Calculated properties

Q: What does SCAN+rVV10 give for hexagonal TaNi6Ga [P-6m2]?
A: The density of states within about 0.2 eV of the Fermi level is 0.421 states/eV per atom.

Task: estimate the DFT-PBEsol result for CsInTe2 [I-4m2].
Answer: computed band gap 0.6 eV
In experiments on CsInTe2 (I4/mcm), the band gap is 2.16 eV.

Q: What does SevenNet-0 (machine-learned potential) give for HfTaSi2C4 [P3m1]?
A: The bulk modulus is 218 GPa.

Q: What does PET-OMat-S (machine-learned potential) give for Y3As2 [R-3m]?
A: The elastic constant C44 is 26.67 GPa, the Poisson's ratio (Hill average) is 0.263, the longitudinal speed of sound in a polycrystal is 4.379 km/s, the transverse speed of sound in a polycrystal is 2.482 km/s and the elastic Debye temperature is 271.0 K.

Q: What does DFT (r2SCAN) give for orthorhombic Rb2VCl3F [Immm] (+1.6% [001] uniaxial strain) (remark: not the ground state)?
A: The lowest optical phonon at the zone centre (negative if imaginary) is 48.00 cm⁻¹.

Task: estimate the BEEF-vdW result for hexagonal Rb2CdZnBi2 [P-6m2].
Answer: computed band gap 0.0 eV

Task: estimate the DFT-PBEsol result for LaNi2Mg [R-3m].
Answer: energy of formation -0.2 eV/atom

Task: estimate the hybrid DFT (HSE06) result for orthorhombic Al2Ga2As3Sb [Amm2].
Answer: energy of formation -0.4 eV/atom